Simulation summary

| Formula | Symmetry | Case | Theory | Remark | Formation energy [eV per atom] |
|---|---|---|---|---|---|
| Li4In2GaBi | R-3m | - | AM05 | - | -0.28 |
| HfNbN2 | P4/mmm, No. 123 | - | RPBE | - | -1.36 |
| LuScAuGa | F-43m | - | DFT-PBEsol | - | -0.70 |
| CuGaI3Br | Cm, No. 8 | - | PBE+D3(BJ) | - | -0.60 |
| CoCuAl2 | P4/mmm, No. 123 | - | DFT-PBE | doubtful: it includes the strain energy of another functional's geometry | -0.38 |
| In2GaS4 | P3m1 | - | DFT (LDA) | - | -0.58 |
| BaSr2O3 | P-3m1 | P3m1 order with 17% unlike pairs | DFT-PBE | doubtful: it includes the strain energy of another functional's geometry | -2.60 |
| AgFeZn2F7 | Imma, No. 74 | - | PBE+U | - | -2.30 |